Computed values

Within transition-state theory on r2SCAN+rVV10, an isolated Al adatom on clean anatase TiO2(101) (remark: this method missed its lab check on barriers; the adatom is metastable, as it's lower once it enters or rearranges the surface; it lies within the top layers, so is no ordinary adatom; the program warned about an electronic state) is found to have a surface-diffusion hop rate per path, lowest-barrier direction, 25 °C of 2.3e-14 s⁻¹, a surface-diffusion hop rate per path, lowest-barrier direction, 100 °C of 7.8e-09 s⁻¹, a surface-diffusion hop rate per path, lowest-barrier direction, 250 °C of 0.016 s⁻¹ and a surface-diffusion hop rate per path, lowest-barrier direction, 400 °C of 54 s⁻¹.

The Cd–Ca complex (Cd_Ga–Ca_Ga) in gallium(III) nitride (charge -1, spin 1/2, about Cs symmetry, nucleus: N with 4 Ga at 1.93 to 1.96 Å, 2.91 Å from the atom with the most spin, mean of 2 alike) was studied in HSE, where its a_iso(¹⁴N) equals 2.81 MHz, its ¹⁴N anisotropic hyperfine constant b (A∥ = a + 2b) equals 2.19 MHz, its ¹⁴N NQCC equals 0.29 MHz, its asymmetry parameter η equals 0.63, its atomic spin population (Voronoi partitioning) equals 0.037 electrons and its atomic s spin population ρ_s (PAW sphere) equals 0.002 electrons.

A Zn atom (neighbours O at 1.94, 2.00 and 2.01 Å; H at 1.73 Å; nearest metal Zn at 2.99 Å; 1.73 Å from the defect) at an O vacancy holding two H (charge 0; as two H on metals; the missing O was bonded to 4 Zn; nearest metals Zn at 1.9 Å, Zn at 1.9 Å, Zn at 1.9 Å, Zn at 2.2 Å and Ga at 3.5 Å) in amorphous indium gallium zinc oxide with an atomic ratio of In:Ga:Zn = 5:1:6 was studied in r²SCAN (remark: not checked against measurements; a learned potential made the glass; with the core hole its sign may differ), where its ΔE_B(Zn 1s, initial state) with respect to the pristine-film Zn average equals 0.59 eV and its initial-state Zn 1s core-level binding energy shift relative to the same atom in the defect-free structure equals 0.76 eV.

A Zn atom (bonded to 4 O; 3.91 Å from the defect) at an O vacancy holding one H (charge +1; as H on metal; the missing O was bonded to 2 Ga and 1 Zn; nearest metals Ga at 1.8 Å, Zn at 2.0 Å, Ga at 2.8 Å, Ga at 3.5 Å and Ga at 3.6 Å) in amorphous Ga-Zn mixed oxide with a molar Ga-to-Zn ratio of 1:1 was studied in LAK on r2SCAN geometries (remark: such values missed their lab check; a learned potential made the glass; the sign means little, as η is near 1), where its C_Q(⁶⁷Zn) equals 16.5 MHz.